Simulation summary

Within r2SCAN+SOC, tetragonal NbV4Pt5 in No. 123 is found to have a calculated band gap of 0.00 eV.

Within r2SCAN+D3(BJ)-ATM, a monoclinic Sr2Sn3O8(110) slab in No. 12 (16.7 Å film) is found to have a calculated band gap of 2.59 eV.

a monoclinic YHOSe(100) slab in No. 11 (15.4 Å film) was studied in HSE06, where its calculated band gap equals 3.14 eV.

MgRh4Ge6 in I-42m was studied in r2SCAN+SOC, where its calculated band gap equals 0.00 eV.